At the transition-state theory on rev-vdW-DF2 with r²SCAN+rVV10's prefactor level, a single Cu adatom on Ge(100)-(2×1):H (1 H per Ge dimer atom) (remark: the same calculation in r2SCAN+rVV10 missed its lab check on barriers; the adatom is metastable, as it's lower once it enters or rearranges the surface; the prefactor is assumed, and may be tenfold off; only a scale, as the barrier is under 3 kT) shows a site-to-site jump frequency per path along the easiest direction at 25 °C of 1.4e+11 s⁻¹, a site-to-site jump frequency per path along the easiest direction at 100 °C of 2.4e+11 s⁻¹, a site-to-site jump frequency per path along the easiest direction at 250 °C of 4.3e+11 s⁻¹ and a site-to-site jump frequency per path along the easiest direction at 400 °C of 5.9e+11 s⁻¹.